| compound | symmetry | method | remark | energy of mixing ΔE_mix (reference states: TiS and HfS, both in space group P-6m2) [meV/atom] |
|---|---|---|---|---|
| Hf3TiS4 | Fmm2, orthorhombic | RPA@r²SCAN | - | 7.121 |
| HfTiS2 | Imm2, orthorhombic | HSE | doubtful: it includes the strain energy of another functional's geometry | 14.85 |